Calculated properties

Task: estimate the r2SCAN-D4/SMD//B3LYP-D4 result for the aqueous cleavage of the Si-Si bond of Si(OH)-Si at a corner of a ten-atom silicon cage capped with H, as on a (111) face (a cluster model of silicon), by OH⁻ with N(CH₃)₄⁺ (direct reaction with 1 M pre-associated etchant without forming an adduct, 3 extra explicit solvent waters) (remark: this method missed its lab check; the change with temperature is unreliable; a lower path may exist).
Answer: log10 of the per-bond transition state theory rate in s⁻¹ at 80 °C with 1 M preformed etchant complex 2.6

Q: What does LC-ωPBE-D3(BJ)/SMD//B3LYP-D4 give for the acidic hydrolysis of Ge(OH)₃-OSiH₃ (model cluster for the oxide of SiGe) at its Ge–O bond using H₃O⁺ in aqueous medium (with 6 extra explicit water molecules and 1 M etchant, via an associative route) (remark: this method missed its lab check; the change with temperature is unreliable; probably too high, as the hydronium must stay beside the bond)?
A: The log10 of the pseudo-first-order Eyring rate constant per bond in s⁻¹ at 80 °C and 1 mol/L etchant is 3.5 and the log10 of the pseudo-first-order Eyring rate constant per bond in s⁻¹ at 160 °C and 1 mol/L etchant is 3.2.

Q: What does ωB97M-V/C-PCM//B3LYP-D4 give for the aqueous cleavage of the B-O bond of B(OH)F-OSi(OH)3 (a cluster model of borosilicate glass) by water (helped by NH3) (3 further explicit waters, etchant at 1 mol/L, associative path) (remark: this method missed its lab check; the change with temperature is unreliable)?
A: The log10 of the pseudo-first-order Eyring rate constant per bond in s⁻¹ at 80 °C and 1 mol/L etchant is 4.3.

Task: estimate the r2SCAN-D4/SMD//B3LYP-D4 result for the aqueous cleavage of the Ti-O bond of Ti(OH)3-OTi(OH)3 (a cluster model of TiO2) by H2SO4 (3 further explicit waters, etchant at 1 mol/L, its parts already together, a path on which the metal first binds the new group) (remark: this method missed its lab check; the change with temperature is unreliable; the metal has fewer neighbors than in many solids, so may react far more easily than its film; the metal may hold too few waters; ωB97M-V's barriers on metals are below measured ones; forms with a further bridge, which can be much lower, were left out).
Answer: log10 of the per-bond transition state theory rate in s⁻¹ at 80 °C with 1 M preformed etchant complex 7.2 and log10 of the per-bond transition state theory rate in s⁻¹ at 160 °C with 1 M preformed etchant complex 8.0

Q: What does r2SCAN-D4/SMD//B3LYP-D4 give for OH⁻ cleavage of the Ge-O bond in Ge(SiH₃)₃-OH, a cluster model of SiGe, in aqueous solution (with 3 extra explicit water molecules and 1 M etchant, via an associative route) (remark: this method missed its lab check; the change with temperature is unreliable)?
A: The log10 of the pseudo-first-order Eyring rate constant per bond in s⁻¹ at 80 °C and 1 mol/L etchant is 7.5.

Q: What does PBE0-D3(BJ)/SMD//B3LYP-D4 give for the combined attack of H₃PO₄ and H₃O⁺ on a Si(OSiH₃)₂F-OSiH₃ cluster representing SiO₂ with Si–O bond rupture in aqueous medium (1 M pre-complexed etchant, +3 explicit H2O, associative route) (remark: this method missed its lab check; the change with temperature is unreliable)?
A: The log10 of the per-bond transition state theory rate in s⁻¹ at 80 °C with 1 M preformed etchant complex is 0.6 and the log10 of the per-bond transition state theory rate in s⁻¹ at 160 °C with 1 M preformed etchant complex is 0.8.

Q: What does r2SCAN-D4/SMD//B3LYP-D4 give for hydrolytic cleavage of the silicon–germanium bond of the SiGe model compound Si(GeH₃)(OH)₂-GeH₃ by H2O in an aqueous medium (neat H₂O, associative path, 3 added explicit H₂O) (remark: this method missed its lab check; ωB97M-V's barriers for Ge and SiGe are far above those from measured etch rates)?
A: The base-10 logarithm of the per-bond Eyring rate (s⁻¹) in neat water at 25 °C is 2.1.

Task: estimate the ωB97M-V/C-PCM//B3LYP-D4 result for the aqueous reaction of H₂SO₅ with GeH(GeH₃)₂-GeH₃ (a model cluster for germanium) that oxidizes the Ge–Ge bond (1 mol dm⁻³ preassociated etchant, 3 further water molecules treated explicitly, oxidation in one elementary step) (remark: this method missed its lab check; the change with temperature is unreliable; B3LYP-D4 and ωB97M-V disagree, so the saddle may be misplaced; probably too high, as this functional overestimates saddles with a long O-O bond; ωB97M-V's barriers for Ge and SiGe are far above those from measured etch rates).
Answer: log10 of the per-bond transition state theory rate in s⁻¹ at 80 °C with 1 M preformed etchant complex -12.6 and log10 of the per-bond transition state theory rate in s⁻¹ at 130 °C with 1 M preformed etchant complex -10.5

Q: What does LC-ωPBE-D3(BJ)/SMD//B3LYP-D4 give for hydrolysis of SiH₃–GeH₃ (a cluster mimicking SiGe) at the Si–Ge bond promoted by NH₃(aq) (with 3 extra water molecules treated explicitly, 1 mol L⁻¹ etchant, direct pathway involving no adduct) (remark: this method missed its lab check; the change with temperature is unreliable; ωB97M-V's barriers for Ge and SiGe are far above those from measured etch rates)?
A: The log10 of the pseudo-first-order Eyring rate constant per bond in s⁻¹ at 80 °C and 1 mol/L etchant is 0.7.

Task: estimate the PBE0-D3(BJ)/SMD//B3LYP-D4 result for the aqueous cleavage of the Ge-O bond of Ge(OH)F2-OSiH3 (a cluster model of SiGe's oxide) by HCl (3 further explicit waters, etchant at 1 mol/L, its parts already together, associative path) (remark: this method missed its lab check; the change with temperature is unreliable; another path, with a much lower barrier, may be taken instead).
Answer: log10 of the per-bond transition state theory rate in s⁻¹ at 80 °C with 1 M preformed etchant complex 7.9

Q: What does LC-ωPBE-D3(BJ)/SMD//B3LYP-D4 give for HF₂⁻-induced splitting of AlF₂(H₂O)-NHAl(OH)₂(H₂O) (AlN model cluster) at its Al–N bond under aqueous conditions (3 extra explicit H2O, [etchant] = 1 M, incoming ligand coordinates to the metal first) (remark: this method missed its lab check; the change with temperature is unreliable; the metal has fewer neighbors than in many solids, so may react far more easily than its film; the metal may hold too few waters; ωB97M-V's barriers on metals are below measured ones; forms with a further bridge, which can be much lower, were left out)?
A: The log10 of the pseudo-first-order Eyring rate constant per bond in s⁻¹ at 80 °C and 1 mol/L etchant is 7.4.

Task: estimate the r2SCAN-D4/SMD//B3LYP-D4 result for the aqueous cleavage of the Si-O bond of Si(OH)2-O in the ring Si(OH)2O(SiH2O) (a cluster model of strained SiO2) by H2PO4⁻ (3 further explicit waters, etchant at 1 mol/L, associative path) (remark: this method missed its lab check; the change with temperature is unreliable).
Answer: log10 of the pseudo-first-order Eyring rate constant per bond in s⁻¹ at 80 °C and 1 mol/L etchant 11.4 and log10 of the pseudo-first-order Eyring rate constant per bond in s⁻¹ at 160 °C and 1 mol/L etchant 9.9